Calculated properties

1. Pd2GeSi (Pmn21): rev-vdW-DF2 (remark: doubtful: it includes the strain energy of another functional's geometry) ΔE_f -0.50 eV per atom
2. KLi3PbO4 (P-1): MACE-MPA-0 (machine-learned potential) ΔE_f -1.66 eV per atom